First-principles data

HfSn2S4Se2 [C2/m]
functional: rVV10
E$_f$: -0.74 eV per atom

BaPdO$_3$ [No. 12]
functional: r2SCAN
E$_f$: -1.65 eV per atom